Calculated properties

Crystal  Symmetry  System  lab value  Method  Calculated band gap Eg [eV]
rhombohedral CdPb4S4Se  R3m  -  -  HSE06  1.01
rhombohedral VO  R-3m  relaxed from C2/m  -  LDA  0.00
ScCuP2Se6  P-31c  -  -  HSE06+D3(BJ)  1.70
orthorhombic Ta3GeN  Cmcm  -  -  LDA  0.00
ZrCoGa2  Cmcm  -  -  HSE06  0.00
rhombohedral ZrHgS2  R-3m  -  -  B3PW91  1.03
trigonal Nb2Re2S5Te3  P3m1  -  -  rev-vdW-DF2  0.00
trigonal SiC  P3m1  shear strain of +2.25% between the [11-20] and [0001] directions  unstrained SiC (phase not stated): band gap = 3.2 eV  PBEsol  1.48
hexagonal Mg2ZnBN3  P63/mmc  -1.5% equibiaxial strain in (0001)  -  DD-PBE0  2.49
Co2N  Pnnm  -  -  LDA  0.00
monoclinic CCl3F3Si  C2/m  under 3 GPa pressure  -  r2SCAN+rVV10  6.58
In4Ga3AlAs8  P-4m2  on the lattice of In4Ga3AlSb8  -  r2SCAN+rVV10  0.00
VAu4  C2/m  -  -  optB86b-vdW  0.00
orthorhombic Ni3Au2AgBi2  Amm2  -  -  PBEsol  0.00
Fe5GaIn2  P4/mmm  -  -  PBEsol+DMFT  0.00
orthorhombic Hg2Cd3Se4Te  Imm2  in the Hg2Zn3Se4Te lattice  -  HSE06  0.80
Al2O  I41/amd  -  -  HSE06  0.00
orthorhombic Cs2MgCdAg2S4  C222  in the Cs2MgZnAg2S4 lattice  -  PBEsol  2.14
CrVZrN3  P3m1  -0.75% biaxial strain in the (0001) plane  -  r2SCAN  0.00
rhombohedral AgYS2  R3m  -  -  HSE06  2.72
C8H6Se2  P21/c  at 2 GPa  -  HSE06+D3  3.06
orthorhombic Mg2AlSi2  Immm  -1.6% uniaxial deformation along [010]  -  v2-sregTM  0.00
Hf2VS6  R-3  -1.5% biaxial strain in the (0001) plane  -  r2SCAN+D3(BJ)  0.00
orthorhombic Sn5Ge3Si2  Imm2  -  -  MS0  0.00
cubic Hf4BP3  Pm-3m  under 1.5 GPa pressure  -  HSE06  0.00
rhombohedral Hg5Se4Te  R3m  -1.5% equibiaxial strain in (0001)  -  r2SCANh  0.00
tetragonal Ca4Zr3O10  I4/mmm  -  -  HSE06  4.68
monoclinic BaAs2O6  C2/c  +0.75% uniaxial deformation along [001]  -  HSE06  4.97
rhombohedral MgSc2SiSe6  R-3  -  -  OFR2  0.76
hexagonal UIr3B2  P6/mmm  -  UIr3B2 (phase not stated): band gap = 0 eV (a metal, no gap)  r2SCAN  0.00
orthorhombic Y3TaSe7  Cmcm  -  -  r2SCANh  1.17
antipolar orthorhombic ZrO2  -  -  ZrO2 (phase not stated): band gap = 5.8 eV  evGW@r2SCAN  5.67